Simulation summary

HSEsol gives Al$_2$AsSb (P$\bar{4}$m2, No. 115) a calculated electronic band gap of 1.3 eV.
HSE06 hybrid DFT predicts that AgO$_6$SbTe (P$\bar{3}$1c, No. 163) has a calculated electronic band gap of 1.9 eV.
DD-r2SCANH with spin-orbit coupling gives Ag$_4$O$_4$SeTe (P2$_1$3, No. 198) a calculated electronic band gap of 1.6 eV.
r2SCAN+rVV10 predicts that Be$_2$GeP$_4$Si (I$\bar{4}$, No. 82) has a calculated electronic band gap of 1.1 eV.